DFT results

At the PBE0 level, a pair made of Nb substituting for Hf and N in an interstitial position (Nb_Hf–N_i) in m-HfO2 (remark: Nb_Hf–N_i can rearrange into a lower defect; N_i can rearrange into a lower defect) shows a pair binding energy (energy cost of separating the pair) for (Nb_Hf–N_i)^{••••} formed from Nb_Hf^{•} + N_i^{•••} of 0.00 eV, a pair binding energy (energy cost of separating the pair) for (Nb_Hf–N_i)^{•••} formed from Nb_Hf^{•} + N_i^{••} of -0.37 eV, a pair binding energy (energy cost of separating the pair) for (Nb_Hf–N_i)^{••} formed from Nb_Hf^{•} + N_i^{•} of 0.05 eV and a pair binding energy (energy cost of separating the pair) for (Nb_Hf–N_i)^{×} formed from Nb_Hf^{•} + N_i′ of 0.70 eV.